Computed values

Cadmium diffusion via vacancies in TaB2 (tantalum diboride) [P6/mmm, #191] (on Ta's site, paired with a vacancy of Ta) was studied in optB86b-vdW on r2SCAN geometries (remark: not checked against measurements; a structure wasn't relaxed in its final electronic state; activation energies built on it missed their lab check), where its migration barrier (within the (001) plane) equals 5.91 eV, its upper bound on the migration barrier (in all three dimensions) equals 7.99 eV and its top of the highest hop in which the guest moves (above the lowest guest-vacancy pair) equals 0.61 eV. Within r2SCAN, diffusion of the interstitial N along the coincidence interface of RuAl(110) with Ta-terminated WC-type TaN(0001) (matched at 6:10 surface cells, rotated by 24.7°, TaN strained by 1.6% and -0.5%) (remark: this method missed its lab check; an idealized interface) is found to have a migration barrier (along [001]) of 1.94 eV, a migration barrier (along [1-10]) of 1.94 eV, a migration barrier in the easiest direction minus the bulk's of -0.03 eV and a migration barrier in the easiest direction minus the bulk's, plus the segregation energy of -1.58 eV. Within r2SCAN+rVV10, diffusion of the Ni vacancy in bulk Pnma NiSi (remark: the same calculation in r2SCAN missed its lab check) is found to have a migration barrier of 2.14 eV. Within RPBE on r2SCAN geometries, interstitial tin (Sn_i) diffusion in ZrSi2 (zirconium disilicide) [Cmcm, #63] (axes c < a < b) (remark: not checked against measurements) is found to have a migration barrier (within the (010) plane) of 1.83 eV, a migration barrier (in all three dimensions) of 2.70 eV and a solution energy at the highest saddle (against bulk Sn) of 5.66 eV. Calcium diffusion via vacancies in Ni3Si (trinickel silicide) [Pm-3m, #221] (on Ni's site, paired with a vacancy of Ni) was studied in PBEsol on r2SCAN geometries (remark: not checked against measurements; activation energies built on it missed their lab check), where its migration barrier (in all three dimensions) equals 2.01 eV and its top of the highest hop in which the guest moves (above the lowest guest-vacancy pair) equals 2.01 eV. diffusion of the pair of substitutional P and a vacancy on Ni sites along the Σ9 (221)[1-10] symmetric tilt grain boundary in CsCl-type NiAl was studied in r2SCAN (remark: not checked against measurements; a path might leave an antisite behind; a lower path may exist), where its migration barrier (along [11-4]) equals 2.70 eV, its migration barrier in the easiest direction minus the bulk's equals 0.17 eV and its migration barrier in the easiest direction minus the bulk's, plus the segregation energy equals -1.75 eV. Within RPBE, the Si_i defect in MoSi2 (molybdenum disilicide) [I4/mmm, #139] (remark: the same calculation in r2SCAN missed its lab check on diffusion in compounds; a lower path may exist) is found to have a migration barrier (along c) of 2.42 eV. Rhodium diffusion via vacancies in OsAl [Pm-3m, #221] (on Al's site, paired with a vacancy of Al) was studied in r2SCAN (remark: not checked against measurements; a lower, disordered structure isn't counted; an upper bound; activation energies built on it missed their lab check), where its migration barrier (in all three dimensions) equals 4.67 eV and its top of the highest hop in which the guest moves (above the lowest guest-vacancy pair) equals 2.12 eV.